Computed values

When ZrNi2Si2 (I4/mmm, No. 139) is calculated with DFT (r2SCAN), the rms displacement at 298 K (Zr, c) is 0.071 Å, the rms displacement at 298 K (Zr, perpendicular to c) is 0.065 Å, the rms displacement at 298 K (Ni, c) is 0.074 Å, the rms displacement at 298 K (Ni, perpendicular to c) is 0.067 Å, the rms displacement at 298 K (Si, c) is 0.066 Å and the rms displacement at 298 K (Si, perpendicular to c) is 0.067 Å.
When Li4Al3Ge3O12I sodalite is calculated with DFT (r2SCAN), the vibrational free energy (50 K) is 79 meV/atom, the vibrational free energy (100 K) is 77 meV/atom, the vibrational free energy (200 K) is 69 meV/atom, the vibrational free energy (298 K) is 54 meV/atom, the vibrational free energy (600 K) is -25 meV/atom and the vibrational free energy (1000 K) is -183 meV/atom.
When p-type carriers in Cu3AsSe2S2 (C2, No. 5) is calculated with r²SCAN with spin–orbit coupling (remark: The undoped crystal's own electrons and holes change the coefficient by 10 μV/K or more up to 10²¹ per cm³ at 300 K, up to 10²¹ at 600 K and up to 10²¹ at 900 K, and the second set's often at heavier doping and lower temperature too. Those values hang on the overlap, and on giving electrons and holes the same relaxation time. r2SCAN can close a real gap. HSE06 gives these bands a gap of 0.21 eV), the highest power factor over relaxation time (300 K) is 7.8 ×10¹⁰ W/(m K² s), the highest power factor over relaxation time (600 K) is 25 ×10¹⁰ W/(m K² s) and the highest power factor over relaxation time (900 K) is 38 ×10¹⁰ W/(m K² s).
We ran DFT (r2SCAN) on NaNiIO6 (P312, No. 149) (at a temperature of 300 K) and found that its frequency below which heat is carried in 100 nm grains (50%) is 97 cm-1 and its frequency below which heat is carried in 100 nm grains (90%) is 248 cm-1.
We ran DFT (r2SCAN) on SrNb2O4 (Pbcm, No. 57) and found that its electronic permittivity is 7.86, its ionic permittivity is 3.83, its refractive index is 2.80, its birefringence is 1.076, its reflectance below the gap is 0.225 and its electronic polarisability is 15.6 Å³ per formula unit.
We ran r²SCAN+rVV10 on C6H4MoN6O8Zn2 (I-42m, No. 121) and found that its highest phonon frequency is 3245 cm-1, its mean phonon frequency is 776 cm-1, its Debye temperature of the mean phonon frequency is 1489 K, its widest phonon gap is 1680 cm-1, its zero point energy is 144.4 meV/atom and its isochoric specific heat at 298 K is 0.675 J/(g K).
When Bi2NiAlO6 (R3) is calculated with r²SCAN+U, the rms displacement along one axis at 0 K (Bi) is 0.030 Å, the rms displacement along one axis at 0 K (Ni) is 0.038 Å, the rms displacement along one axis at 0 K (Al) is 0.044 Å and the rms displacement along one axis at 0 K (O) is 0.056 Å.
We ran r²SCAN and r²SCAN+rVV10 on AgMg2AlSe4 (I-42m, No. 121) and found that its static dielectric constant is 7.3.
When BaV3O8 (P-1) (at 600 K) is calculated with r²SCAN+U, the median free path (heat carriers) is 4.4 nm, the median speed (heat carriers) is 2.5 km/s and the median lifetime (heat carriers) is 2.1 ps.
We ran DFT (r2SCAN) on CaInAlF6 (P312, No. 149) and found that its largest longitudinal e is 0.68 C/m², its largest longitudinal d is 53.8 pC/N, its largest shear d is 111 pC/N, its size of hydrostatic d is 0.0 pC/N, its largest longitudinal g is 338 mV m/N and its largest thickness coupling k2 is 7.2 %.
When CuAlCr4Se8 (F-43m, No. 216) (at a temperature of 300 K) is calculated with DFT (r2SCAN), the median free path (heat carriers) is 140 nm, the median speed (heat carriers) is 2.5 km/s and the median lifetime (heat carriers) is 38 ps.
We ran r²SCAN with spin–orbit coupling on electrons in ErSCl (Pmmn) and found that its Seebeck coefficient at 600 K (doping 1e+18 per cm³) is -693 μV/K, its Seebeck coefficient at 600 K (doping 1e+19 per cm³) is -496 μV/K, its Seebeck coefficient at 600 K (doping 1e+20 per cm³) is -306 μV/K and its Seebeck coefficient at 600 K (doping 1e+21 per cm³) is -144 μV/K.
We ran DFT (r2SCAN) on Ti3ZnO (Cmcm) and found that its superconducting gap is 0.085 meV, its London penetration depth is 70 nm, its coherence length is 540 nm, its Sommerfeld coefficient with phonon enhancement is 9.9 mJ/(K² mol of formula units), its states of both spins at Fermi level is 0.60 per eV per atom and its plasma energy is 3.4 eV.
When K3U2ZrO9 (P3m1, No. 156) is calculated with r²SCAN+U, the rms displacement along one axis at 0 K (K) is 0.059 Å, the rms displacement along one axis at 0 K (U) is 0.024 Å, the rms displacement along one axis at 0 K (Zr) is 0.032 Å and the rms displacement along one axis at 0 K (O) is 0.066 Å.
We ran DFT (r2SCAN) on PrBO3 (Pnma) and found that its static dielectric constant is 13.0.
When conduction-band electrons in TlAgV2O6 (C2/c, No. 15) is calculated with r²SCAN with spin–orbit coupling (remark: The electrons are so heavy that they may hop rather than move in bands, which the calculation assumes), the Seebeck coefficient at 600 K (doping 1e+18 per cm³) is -827 μV/K, the Seebeck coefficient at 600 K (doping 1e+19 per cm³) is -629 μV/K, the Seebeck coefficient at 600 K (doping 1e+20 per cm³) is -430 μV/K and the Seebeck coefficient at 600 K (doping 1e+21 per cm³) is -231 μV/K.
When p-type carriers in MoO3 (Pc, No. 7) is calculated with HSE06 with spin–orbit coupling, the Seebeck coefficient at 600 K (doping 1e+18 per cm³) is 707 μV/K, the Seebeck coefficient at 600 K (doping 1e+19 per cm³) is 509 μV/K, the Seebeck coefficient at 600 K (doping 1e+20 per cm³) is 310 μV/K and the Seebeck coefficient at 600 K (doping 1e+21 per cm³) is 114 μV/K.
We ran HSE06 with spin–orbit coupling on p-type carriers in Ag2CdSiTe2Se2 (Fmm2, No. 42) and found that its highest power factor over relaxation time (300 K) is 15 ×10¹⁰ W/(m K² s), its highest power factor over relaxation time (600 K) is 36 ×10¹⁰ W/(m K² s) and its highest power factor over relaxation time (900 K) is 50 ×10¹⁰ W/(m K² s).
When Sr2SiTe2Se2 (P2_1/m, No. 11) is calculated with r²SCAN+rVV10, the rms displacement along one axis at 298 K (Sr) is 0.130 Å, the rms displacement along one axis at 298 K (Si) is 0.105 Å, the rms displacement along one axis at 298 K (Te) is 0.139 Å and the rms displacement along one axis at 298 K (Se) is 0.114 Å.
When CuSbS3 (R-3, No. 148) (at a temperature of 300 K) is calculated with r²SCAN+rVV10, the frequency below which heat is carried (50%) is 46 cm-1 and the frequency below which heat is carried (90%) is 111 cm-1.
When TiRuGe (Ima2, No. 46) is calculated with r²SCAN with spin–orbit coupling (remark: The undoped crystal's own electrons and holes change the coefficient by 10 μV/K or more up to 10²¹ per cm³ at 300 K, up to 10²¹ at 600 K and up to 10²¹ at 900 K, and the second set's often at heavier doping and lower temperature too. Those values, of which some even have their sign reversed, hang on the overlap, and on giving electrons and holes the same relaxation time. HSE06 gives these bands no gap), the undoped conductivity over relaxation time (a, 300 K) is 110 ×10¹⁸ per Ω m s, the undoped conductivity over relaxation time (a, 600 K) is 110 ×10¹⁸ per Ω m s, the undoped conductivity over relaxation time (a, 900 K) is 120 ×10¹⁸ per Ω m s, the undoped conductivity over relaxation time (b, 300 K) is 32 ×10¹⁸ per Ω m s, the undoped conductivity over relaxation time (b, 600 K) is 33 ×10¹⁸ per Ω m s and the undoped conductivity over relaxation time (b, 900 K) is 33 ×10¹⁸ per Ω m s.
When HoWB4 (Pbam, No. 55) is calculated with DFT (r2SCAN), the rms displacement at 298 K (B, a) is 0.058 Å, the rms displacement at 298 K (B, b) is 0.058 Å and the rms displacement at 298 K (B, c) is 0.062 Å.
When Ni4Ta2O9 (P-3c1, No. 165) is calculated with r²SCAN+U and HSE06, the electronic permittivity is 4.55, the ionic permittivity is 8.71, the refractive index is 2.13, the birefringence is 0.040, the reflectance below the gap is 0.131 and the electronic polarisability is 20.6 Å³ per formula unit.
When NaZn(CO3)(OH) (Pc, No. 7) is calculated with DFT (r2SCAN), the vibrational free energy (50 K) is 116 meV/atom, the vibrational free energy (100 K) is 114 meV/atom, the vibrational free energy (200 K) is 105 meV/atom, the vibrational free energy (298 K) is 89 meV/atom, the vibrational free energy (600 K) is 10 meV/atom and the vibrational free energy (1000 K) is -143 meV/atom.
We ran r²SCAN with spin–orbit coupling on holes in CsMgI3 (P63/mmc) and found that its highest power factor over relaxation time (300 K) is 9.9 ×10¹⁰ W/(m K² s), its highest power factor over relaxation time (600 K) is 27 ×10¹⁰ W/(m K² s) and its highest power factor over relaxation time (900 K) is 35 ×10¹⁰ W/(m K² s).
We ran DFT (r2SCAN) on Ga4SnO8 (C2/m, No. 12) (at a temperature of 300 K) and found that its median speed (heat carriers along the best direction) is 2.7 km/s and its median lifetime (heat carriers along the best direction) is 9.1 ps.
We ran r²SCAN+rVV10 on Cu2InGaTe4 (I-42m, No. 121) and found that its formation energy is -0.32 eV/atom.
We ran HSE06 with spin–orbit coupling on conduction-band electrons in tetragonal In2S3 and found that its Seebeck coefficient at 900 K (doping 1e+18 per cm³) is -427 μV/K, its Seebeck coefficient at 900 K (doping 1e+19 per cm³) is -236 μV/K and its Seebeck coefficient at 900 K (doping 1e+20 per cm³) is -85 μV/K.
We ran DFT (r2SCAN) on Ba3Al4O9 (P-1) (at 300 K) and found that its median free path (heat carriers) is 44 nm, its median speed (heat carriers) is 2.4 km/s and its median lifetime (heat carriers) is 16 ps.
When SrCa3Ge2 (Pmc21) is calculated with DFT (r2SCAN), the isochoric specific heat at 298 K is 0.407 J/(g K).
When BaZnIn2Sn (I4mm) is calculated with DFT (r2SCAN), the resistivity rise at 300 K is 0.34 % per K, the resistivity at 77 K is 6.9 μΩ cm, the resistivity of 8nm wire along best of three axes at 300 K is 63 μΩ cm, the current weighted mean free path at 300 K is 11 nm, the Drude lifetime at 300 K is 13 fs and the electronic thermal conductivity by Wiedemann Franz at 300 K is 23 W/(m K).
When p-type carriers in SrBiVO5 (P-1, No. 2) is calculated with r²SCAN with spin–orbit coupling, the Seebeck coefficient at 900 K (doping 1e+18 per cm³) is 752 μV/K, the Seebeck coefficient at 900 K (doping 1e+19 per cm³) is 554 μV/K, the Seebeck coefficient at 900 K (doping 1e+20 per cm³) is 355 μV/K and the Seebeck coefficient at 900 K (doping 1e+21 per cm³) is 156 μV/K.